Computed values

iron adatom on a free-standing trigonal-prismatic (2H) MoS2 monolayer was studied in HSE (remark: such sites, shapes and spins missed their lab check), where its distance from the Fe atom to its nearest neighbour, S (charge -1) equals 2.19 Å, its height of the Fe atom above the sheet's outer atomic plane (charge -1) equals 1.09 Å and its Bader charge of the Fe atom (charge -1) equals 0.70 e.